Calculated properties

When AlTiN2 (P4/mmm, tetragonal) is calculated with r²SCAN+DMFT at 600 K with no U on the anions, the reflectivity at 5000 nm (DMFT) is 97 % and the paramagnetic gap from the DMFT optics calculation is 0.0 eV.